Computed values

B3LYP-D4/C-PCM run on first transition state encountered when aqueous F⁻ breaks the V-O bond of VO(OH)₂-OVO(OH)₂ (a cluster representing V₂O₅), 3 further explicit waters, etchant at 1 mol/L, a path on which the metal first binds the new group; at this point: V-F forms and H transfer finished: V-O distance (bond to the leaving group) = 1.778 Å, magnitude of the imaginary frequency = 178 cm-1, V-F distance (forming bond) = 2.344 Å, angle between the forming bond and the bond to the leaving group = 80 degrees
B3LYP-D4/C-PCM run on transition state in the aqueous cleavage of the V-O bond of VO(OH)2-OVO(OH)2 (a cluster model of V2O5) by water, 3 further explicit waters, in pure water, hydrolysis; at this point: V-O breaks finished: V-O distance (bond to the leaving group) = 2.559 Å, magnitude of the imaginary frequency = 89 cm-1
ωB97X-D3(BJ) run on gaseous VO(NH2)3⁺, doublet, cation of: triamidooxovanadium finished: V-O distance = 1.532 Å, shortest V-N distance (center to ligand) = 1.813 Å, longest V-N distance (center to ligand) = 1.988 Å, smallest N-V-N angle = 105 degrees, largest N-V-N angle = 118 degrees, smallest N-V-O angle = 106 degrees
ωB97X-D3(BJ) run on gaseous VOBr, name: bromooxovanadium finished: V-O distance = 1.568 Å, V-Br distance = 2.409 Å, Br-V-O angle = 150 degrees
B3LYP-D4/C-PCM run on transition state in the aqueous cleavage of the V-O bond of VO(OH)2-OVO(OH)2 (a cluster model of V2O5) by OH⁻, 3 further explicit waters, etchant at 1 mol/L, hydrolysis; at this point: V-O breaks finished: V-O distance (bond to the leaving group) = 2.522 Å, magnitude of the imaginary frequency = 66 cm-1